First-principles data

formula, space group, system, method, remark, result
LiRuO3, C2/m, "neutral O vacancy (site 1 of 2), 30-atom cell", DFT-PBEsol, -, N(E) within ~0.4 eV of EF 0.512 states/eV per atom
AuCu4In, "F-43m, cubic", "Pb_In center, substituted fraction x = 1/4", DFT (LDA), -, N(E) within ~0.4 eV of EF 0.344 states/eV per atom
RhZnSb, "F-43m, cubic", "V_Zn^{×} center, simulation box of 24 atoms", optB88-vdW, -, N(E) within ~0.4 eV of EF 0.566 states/eV per atom
CaCo3B2, P6/mmm, "neutral C interstitial, 36-atom cell", DFT-PBEsol, -, N(E) within ~0.4 eV of EF 0.497 states/eV per atom
Rb2NaHgF6, "I4/m, tetragonal", -, DFT (LDA), "doubtful: the average over energy may be far from the value at the Fermi level itself, and can even change the other way", N(E) within ~0.4 eV of EF 0.503 states/eV per atom
BaPd6Sb4, "P-6m2, hexagonal", "As_Sb center (9-fold site), substituted fraction x = 1/12", DFT-PBEsol, -, N(E) within ~0.4 eV of EF 0.481 states/eV per atom
TiNi3Ge2, P63/mmc, "Si substituting for Ge, 1 in 12", r²SCAN+rVV10, -, N(E) within ~0.4 eV of EF 0.673 states/eV per atom
RhPt2, "I4_1/amd, tetragonal", -, r²SCAN+SOC, -, N(E) within ~0.4 eV of EF 1.472 states/eV per atom
Nb5BGe3, "P6_3/mcm, hexagonal", "Sb_Ge center, Sb doping level: 8.33%", rev-vdW-DF2, -, N(E) within ~0.4 eV of EF 0.517 states/eV per atom
Zr5CoPb3, "P6_3/mcm, hexagonal", -, DFT (LDA), -, N(E) within ~0.4 eV of EF 0.905 states/eV per atom
Sc2Te, "I4/mmm, tetragonal", -, SOGGA, -, N(E) within ~0.4 eV of EF 0.940 states/eV per atom
Hf2Pd9Bi, "P4/mmm, tetragonal", -, DFT-PBEsol, -, N(E) within ~0.4 eV of EF 0.315 states/eV per atom
Sc5Sn3, "P6_3/mcm, hexagonal", "Ga_Sn center, substituted fraction x = 1/12", DFT-r2SCAN, -, N(E) within ~0.4 eV of EF 0.652 states/eV per atom
Fe2Co2Al7, C2/m, "Pt substituting for Fe, 1 in 6", DFT-HSE06, "doubtful: the run may have ended in a false, metastable or unconverged electronic or spin state", N(E) within ~0.4 eV of EF 0.190 states/eV per atom; spin polarisation near the Fermi level 3.50 %; total spin magnetic moment of the cell 13.02 μ_B; largest atomic spin magnetic moment 2.384 μ_B
LaPt2ZnSi, P4/nmm, -, optB88-vdW, -, N(E) within ~0.4 eV of EF 0.672 states/eV per atom
TiNbMoGa, P4mm, "neutral Ti-on-Nb antisite, 32-atom cell", HSEsol, -, N(E) within ~0.4 eV of EF 0.363 states/eV per atom
Ti2C, "I4_1/amd, tetragonal", "potassium on the titanium site, sublattice concentration 1/16", DFT-PBEsol, -, N(E) within ~0.4 eV of EF 0.662 states/eV per atom
La2Pt2Ge3, "P2_1/m, monoclinic", -, SOGGA, -, N(E) within ~0.4 eV of EF 0.423 states/eV per atom
Sr2Ir3Rh, "R-3m, rhombohedral", "Eu_Sr center, substituted fraction x = 1/8", DFT-PBEsol, -, N(E) within ~0.4 eV of EF 1.179 states/eV per atom; spin polarisation near the Fermi level 22.32 %; total spin magnetic moment of the cell 6.421 μ_B; largest atomic spin magnetic moment 6.506 μ_B
C54 titanium disilicide, "Fddd, orthorhombic", -, vdW-DF2, -, N(E) within ~0.4 eV of EF 0.372 states/eV per atom
Cd2TaPd9, "P4/mmm, tetragonal", -, DFT-HSE06, -, N(E) within ~0.4 eV of EF 0.410 states/eV per atom
güggenite (MgCu2O3), -, "Na_Mg center, substituted fraction x = 1/8", DFT-r2SCAN, "doubtful: the cells may be in different spin or electronic states, so their differences needn't come from the stated change", N(E) within ~0.4 eV of EF 0.309 states/eV per atom
Co2Ni3, C2/m, -, PBEsol+SOC, -, N(E) within ~0.4 eV of EF 1.220 states/eV per atom; largest atomic spin magnetic moment 1.688 μ_B; maximum on-site orbital magnetic moment (absolute value) 0.073 μ_B
FeZn2Al6, "P31m, trigonal", -, TM, -, N(E) within ~0.4 eV of EF 0.416 states/eV per atom